Formula, Space group, Case, Functional, Remark, Result
Al₉Ir₂Ca, "P6/mmm, No. 191", "copper replacing iridium (Cu(Ir)), 25% Cu", r2SCAN, -, "cell length a 8.066 Å; cell parameter along the c axis 3.941 Å; ⟨dNN⟩ (dopant site, 9-fold coordination) 2.518 Å; relative variation of the volume per atom -1.124 %"
NbGaO₄, "C2/m, No. 12", "tin replacing gallium (Sn(Ga)), 1 in 6", HSE06, -, theoretical maximum gap around the Fermi energy 3.887 eV; theoretical energy gap between occupied and unoccupied states 1.408 eV; total spin moment per cell 1 Bohr magnetons; largest local magnetic moment (spin contribution) 0.432 Bohr magnetons
La2Ag3CuAl4, P-4m2, "neutral La-on-Al antisite (site 1 of 3), 40-atom cell, from the pure elements", PBEsol, -, E_form 1.13 eV
Al₅NiCoRu₃, "P4mm, No. 99", -, MACE-MPA-0 (machine-learned potential), without LO-TO splitting, highest-frequency Γ mode without LO–TO splitting 352 cm^-1
Pt₅Se₇Te₃, "Cm, No. 8", -, r²SCAN+D3(BJ), -, cell volume per atom 21.8 Å3/atom
Nb2SSe3, P-6m2, "neutral Nb vacancy (site 3 of 3), 36-atom cell", r²SCAN+D3(BJ), -, average nearest-neighbor outward relaxation at the defect site 0.674 Å; displacement d_max of the most displaced host atom 2.021 Å
Zn₅La₄Ca, "P4/mmm, No. 123", -, r²SCAN+rVV10, -, density of states within about 0.2 eV of the Fermi energy 0.852 states/eV per atom
Al₃PAs₂, "P6₃mc, No. 186", "(101̄0) facet, 6.9 Å film", PBEsol, -, theoretical electronic band gap 1.51 eV
AlCuIrZr, "F4̄3m, No. 216", "neutral missing iridium atom (V(Ir)), 32-atom cell", BEEF-vdW, -, density of states within about 0.4 eV of the Fermi energy 0.596 states/eV per atom
Sn₂AuCu₂Ag, "Cmcm, No. 63", -, PET-OMat-S (machine-learned potential), -, Voigt–Reuss–Hill shear modulus 26.10 GPa; polycrystalline Young's modulus (Hill) 70.78 GPa; Voigt-Reuss-Hill Poisson ratio ν_VRH 0.356; longitudinal wave velocity of the polycrystalline aggregate 3.435 km/s; polycrystalline transverse sound velocity 1.625 km/s; elastic-constant Debye temperature TD 204.9 K
NbTe₂, "P6̄m2, No. 187", "2D form, 2 layers", HSE06+D3(BJ), -, work function 5.27 eV
BaCs₂I₄, "C2/m, No. 12", "(010) facet, 10.1 Å film", HSE12, -, theoretical electronic band gap 4.67 eV
Pd₂W, "Immm, No. 71", "neutral palladium on the tungsten site (Pd(W)), 27-atom cell, Pd-rich", r2SCAN, -, E_form -0.02 eV
Zr₃GeO₈, "I4̄2m, No. 121", "platinum replacing zirconium (Pt(Zr)) (4-fold site), 1 in 12", HSEsol, -, theoretical maximum gap around the Fermi energy 3.871 eV; theoretical energy gap between occupied and unoccupied states 3.871 eV
Y₂TeS, "P6₃/mmc, No. 194", "(112̄0) facet, 8.0 Å film", r2SCAN, -, density of states within about 0.2 eV of the Fermi energy 0.638 states/eV per atom
Pd₂CsF₅, "C2/m, No. 12", -, r²SCAN+SOC, -, density of states within about 0.4 eV of the Fermi energy 0.493 states/eV per atom
Sc2Pd5Au5, C2/m, "neutral Pd vacancy (next to 5 Au, 4 Pd and 3 Sc), 36-atom cell", PBEsol, -, density of states within about 0.4 eV of the Fermi energy 0.325 states/eV per atom
pilsenite (Bi4Te3), R-3m, -, HSE06, "doubtful: the k-points may have missed a band edge, or a crossing of bands", theoretical energy gap between occupied and unoccupied states 0.056 eV
PbSnBeSe3, P21/m, -, PBEsol, -, heat of formation -0.49 eV per atom
Cd₂MgSTe₂, "Imm2, No. 44", "(010) facet, 6.6 Å film", HISS, -, theoretical Eg^dir 2.854 eV
AlGa₂ZnBa, "I4̄m2, No. 119", "neutral aluminum on the zinc site (Al(Zn)), 25-atom cell, from the pure elements", r2SCAN, -, E_form -0.17 eV
NiIr₃, "P6̄m2, No. 187", "neutral missing iridium atom (V(Ir)) (next to 12 Ir), 36-atom cell", PBEsol, -, density of states within about 0.4 eV of the Fermi energy 1.350 states/eV per atom
CaLa2Ni4Ga2, C2/m, -, r2SCAN, -, density of states within about 0.4 eV of the Fermi energy 0.611 states/eV per atom
Ca5ZnIn4, P4/mmm, "(110) surface, 5.3 Å film", r2SCAN, -, minimum atomic pair distance r_min 3.020 Å